Relaxed structures from a DFT study of F on N's site next to Mn on Ga's site in GaN (P63mc)

They can include metastable forms, forms that only their symmetry keeps from distorting, and reference structures, such as a clean host or a free molecule. Many lattices were held, and may come from another functional. Learned potentials proposed many of the starting structures, and made any amorphous part.

A supercell with the defect (1 F, 35 Ga, 1 Mn and 35 N atoms, charge +2, net moment 4 μB), relaxed in r2SCAN:
72
Lattice="-7.9599 2.7574 5.1846 7.9599 -2.7574 5.1846 4.7759 8.2721 5.1846" pbc="T T T"
N 0.001 1.84 1.952
Ga -1.585 0.933 2.583
Ga 1.582 0.944 2.593
N 6.38 -1.835 4.544
N -1.59 0.93 4.539
N 4.768 0.912 4.547
N -3.187 3.687 4.547
N -0.005 3.694 4.54
N 3.187 3.681 4.541
N 1.564 0.985 4.567
Ga 4.777 4.58 5.148
Ga 3.171 7.361 5.148
Ga 4.807 -0.918 5.198
Ga 6.364 1.825 5.187
Ga -3.202 1.864 5.188
Ga -0.021 1.878 5.202
Ga 3.202 1.862 5.196
Ga -1.586 4.579 5.189
Ga 1.595 4.586 5.188
N 4.785 -0.918 7.143
N -3.191 1.833 7.142
N -0.005 1.848 7.141
N 3.19 1.845 7.14
N 6.365 1.838 7.136
N -4.783 4.593 7.141
N -1.599 4.596 7.136
N 1.593 4.593 7.139
N 4.777 4.583 7.131
N 7.964 4.592 7.136
N 0.005 7.344 7.145
N 3.173 7.361 7.132
N 6.378 7.358 7.162
Ga 4.768 6.43 7.501
Ga -1.586 0.943 7.789
Ga 1.594 0.948 7.767
Ga 4.778 0.923 7.777
Ga 7.956 0.924 7.775
Ga -3.187 3.678 7.783
Ga -0.003 3.685 7.783
Ga 3.174 3.674 7.769
Ga 6.378 3.666 7.763
Ga 9.545 3.659 7.789
Ga -4.794 6.43 7.786
Ga -1.576 6.422 7.787
Ga 1.589 6.421 7.77
Ga 7.975 6.414 7.78
Ga 0.027 9.179 7.773
N 1.59 0.919 9.718
N 0.001 3.678 9.731
N 3.172 3.678 9.724
N 6.374 3.684 9.719
N 9.561 3.659 9.729
N -1.594 6.423 9.728
N 1.585 6.427 9.725
F 4.675 6.386 9.685
N -3.173 9.196 9.72
N 0.005 9.188 9.725
N 8.001 6.378 9.758
Ga -1.574 10.121 10.344
Ga 0.005 1.844 10.366
Ga 3.17 1.818 10.371
Ga 4.772 4.371 10.44
Ga 1.578 4.589 10.382
Ga 7.979 4.558 10.389
Ga -0.029 7.35 10.367
Ga 2.982 7.469 10.443
Mn 6.568 7.471 10.371
N 1.592 4.594 12.322
N 4.778 4.6 12.322
N 3.19 7.355 12.325
N 6.395 7.363 12.278
Ga 4.789 6.441 12.94

A supercell with the defect (1 F, 35 Ga, 1 Mn and 35 N atoms, charge +2, net moment 4 μB), relaxed in HSE06:
72
Lattice="-7.9599 2.7574 5.1846 7.9599 -2.7574 5.1846 4.7759 8.2721 5.1846" pbc="T T T"
N 0.001 1.839 1.953
Ga -1.584 0.932 2.583
Ga 1.583 0.946 2.592
N 6.381 -1.836 4.544
N -1.591 0.928 4.541
N 4.767 0.912 4.549
N -3.188 3.687 4.547
N -0.006 3.692 4.541
N 3.186 3.684 4.541
N 1.566 0.99 4.569
Ga 4.777 4.58 5.145
Ga 3.168 7.361 5.145
Ga 4.812 -0.918 5.198
Ga 6.364 1.826 5.187
Ga -3.202 1.866 5.186
Ga -0.02 1.876 5.202
Ga 3.203 1.867 5.195
Ga -1.585 4.575 5.188
Ga 1.593 4.586 5.188
N 4.787 -0.917 7.144
N -3.19 1.833 7.142
N -0.005 1.847 7.142
N 3.192 1.847 7.14
N 6.366 1.839 7.137
N -4.781 4.595 7.141
N -1.599 4.596 7.137
N 1.593 4.593 7.141
N 4.778 4.586 7.13
N 7.963 4.592 7.136
N 0.005 7.343 7.147
N 3.174 7.36 7.131
N 6.378 7.358 7.163
Ga 4.768 6.431 7.486
Ga -1.586 0.943 7.789
Ga 4.779 0.924 7.776
Ga 7.955 0.923 7.774
Ga 1.596 0.951 7.767
Ga -3.187 3.677 7.782
Ga -0.003 3.685 7.783
Ga 3.176 3.676 7.769
Ga 6.377 3.667 7.763
Ga 9.542 3.658 7.789
Ga -4.795 6.43 7.787
Ga -1.576 6.421 7.787
Ga 1.589 6.421 7.77
Ga 7.977 6.414 7.778
Ga 0.03 9.179 7.772
N 1.59 0.921 9.718
N 0 3.678 9.732
N 3.173 3.678 9.726
N 6.372 3.682 9.721
N 9.558 3.658 9.729
N -1.596 6.423 9.728
N 1.583 6.428 9.726
F 4.679 6.384 9.689
N -3.174 9.198 9.72
N 0.004 9.189 9.725
N 8.007 6.374 9.76
Ga -1.574 10.123 10.34
Ga 0.005 1.843 10.366
Ga 3.169 1.817 10.37
Ga 4.772 4.358 10.445
Ga 1.577 4.589 10.381
Ga 7.978 4.556 10.39
Ga -0.032 7.351 10.366
Ga 2.972 7.473 10.447
Mn 6.575 7.473 10.368
N 1.591 4.594 12.323
N 4.779 4.599 12.322
N 3.188 7.355 12.324
N 6.396 7.365 12.279
Ga 4.788 6.44 12.938

A supercell with the defect (1 F, 35 Ga, 1 Mn and 35 N atoms, charge +2, net moment 4 μB), relaxed in PBEsol:
72
Lattice="-7.9599 2.7574 5.1846 7.9599 -2.7574 5.1846 4.7759 8.2721 5.1846" pbc="T T T"
N 0.002 1.839 1.953
Ga -1.585 0.933 2.583
Ga 1.581 0.941 2.593
N 6.378 -1.834 4.545
N -1.591 0.932 4.539
N 4.77 0.914 4.546
N -3.188 3.686 4.548
N -0.004 3.693 4.54
N 3.186 3.68 4.541
N 1.566 0.977 4.571
Ga 4.777 4.58 5.147
Ga 3.17 7.361 5.146
Ga 4.807 -0.914 5.201
Ga 6.366 1.826 5.188
Ga -3.204 1.864 5.189
Ga -0.022 1.875 5.204
Ga 3.205 1.861 5.197
Ga -1.586 4.577 5.19
Ga 1.594 4.585 5.189
N 4.786 -0.917 7.144
N -3.193 1.833 7.144
N -0.005 1.847 7.141
N 3.191 1.845 7.141
N 6.365 1.837 7.137
N -4.784 4.592 7.142
N -1.599 4.595 7.137
N 1.592 4.593 7.14
N 4.777 4.583 7.129
N 7.964 4.594 7.139
N 0.004 7.344 7.145
N 3.172 7.361 7.13
N 6.378 7.358 7.157
Ga 4.768 6.43 7.499
Ga -1.587 0.943 7.789
Ga 1.594 0.947 7.765
Ga 4.779 0.923 7.778
Ga 7.956 0.924 7.775
Ga -3.187 3.678 7.783
Ga -0.003 3.685 7.784
Ga 3.175 3.676 7.769
Ga 6.377 3.667 7.763
Ga 9.544 3.659 7.789
Ga -4.795 6.429 7.787
Ga -1.575 6.422 7.788
Ga 1.59 6.421 7.77
Ga 7.972 6.416 7.781
Ga 0.028 9.179 7.771
N 1.589 0.92 9.716
N 0.001 3.678 9.732
N 3.171 3.677 9.724
N 6.374 3.681 9.718
N 9.559 3.659 9.729
N -1.593 6.423 9.728
N 1.583 6.427 9.725
F 4.676 6.383 9.682
N -3.175 9.197 9.714
N 0.005 9.189 9.723
N 7.992 6.383 9.765
Ga -1.576 10.12 10.34
Ga 0.004 1.843 10.367
Ga 3.169 1.817 10.371
Ga 4.773 4.368 10.441
Ga 1.578 4.589 10.382
Ga 7.976 4.557 10.391
Ga -0.03 7.352 10.368
Ga 2.981 7.471 10.444
Mn 6.588 7.485 10.377
N 1.591 4.594 12.322
N 4.778 4.598 12.323
N 3.189 7.356 12.325
N 6.398 7.363 12.264
Ga 4.791 6.441 12.933

A supercell with the defect (1 F, 35 Ga, 1 Mn and 35 N atoms, charge +2, net moment 4 μB), relaxed in RPBE:
72
Lattice="-7.9599 2.7574 5.1846 7.9599 -2.7574 5.1846 4.7759 8.2721 5.1846" pbc="T T T"
N 0.001 1.84 1.952
Ga -1.585 0.934 2.583
Ga 1.582 0.944 2.594
N 6.378 -1.835 4.545
N -1.59 0.932 4.538
N 4.767 0.912 4.545
N -3.188 3.688 4.547
N -0.005 3.694 4.539
N 3.187 3.68 4.542
N 1.561 0.98 4.569
Ga 4.778 4.58 5.149
Ga 3.171 7.361 5.149
Ga 4.805 -0.916 5.199
Ga 6.364 1.824 5.187
Ga -3.203 1.865 5.187
Ga -0.024 1.878 5.205
Ga 3.202 1.859 5.196
Ga -1.586 4.579 5.188
Ga 1.594 4.584 5.189
N 4.784 -0.917 7.144
N -3.192 1.832 7.143
N -0.006 1.847 7.142
N 3.19 1.845 7.14
N 6.365 1.837 7.136
N -4.783 4.594 7.141
N -1.6 4.596 7.136
N 1.592 4.593 7.14
N 4.778 4.582 7.132
N 7.966 4.593 7.136
N 0.004 7.344 7.146
N 3.172 7.362 7.133
N 6.38 7.359 7.163
Ga 4.769 6.431 7.5
Ga -1.588 0.943 7.79
Ga 1.593 0.945 7.764
Ga 4.778 0.923 7.777
Ga 7.956 0.924 7.774
Ga -3.187 3.677 7.781
Ga -0.004 3.686 7.783
Ga 3.174 3.675 7.769
Ga 6.379 3.666 7.762
Ga 9.546 3.659 7.79
Ga -4.794 6.43 7.787
Ga -1.577 6.422 7.788
Ga 1.59 6.421 7.77
Ga 7.974 6.414 7.782
Ga 0.025 9.18 7.771
N 1.589 0.919 9.716
N 0.001 3.678 9.731
N 3.171 3.68 9.723
N 6.375 3.684 9.717
N 9.561 3.658 9.729
N -1.593 6.422 9.729
N 1.586 6.426 9.724
F 4.683 6.388 9.683
N -3.173 9.197 9.719
N 0.005 9.188 9.723
N 7.994 6.377 9.762
Ga -1.574 10.121 10.345
Ga 0.004 1.843 10.366
Ga 3.168 1.819 10.37
Ga 4.774 4.37 10.441
Ga 1.578 4.589 10.382
Ga 7.978 4.555 10.392
Ga -0.028 7.351 10.367
Ga 2.983 7.472 10.445
Mn 6.579 7.478 10.369
N 1.592 4.594 12.323
N 4.779 4.601 12.324
N 3.192 7.355 12.327
N 6.395 7.362 12.264
Ga 4.793 6.442 12.937
